Calculated properties

r²SCAN gives rhombohedral Ga2GeMgO6 in R-3m, no. 166 a formation energy from the elements of -2.03 eV atom⁻¹.